Simulation summary

1. Au<sub>2</sub>In<sub>6</sub>Pd<sub>3</sub>Pt (No. 71): DFT-LDA (remark: doubtful: it includes the strain energy of another functional's geometry) alloy formation enthalpy from the Fm-3m parent compounds PdPtIn<sub>2</sub> and PdAuIn<sub>2</sub> -7.396 meV atom⁻¹